First-principles data

We ran B2GP-PLYP-D3(BJ)//ωB97X-D3(BJ) on gaseous Htriaz (name: 1,3-diisopropyltriazene) (remark: more diffuse functions might bind the anion more; the ion is at best metastable) and found that its adiabatic electron affinity (EA_a) is -0.69 eV.

We ran optB88-vdW//r²SCAN+rVV10 on the reaction aniline → NHPh* + H* (by N-H scission) on H-terminated Ru(0001) with one H atom in every fcc hollow (1.01 nm² cell) (remark: r2SCAN+rVV10 missed its lab check on barriers) and found that its activation barrier from the adsorbed state is 2.04 eV and its transition-state energy relative to the separated reactants is 1.23 eV.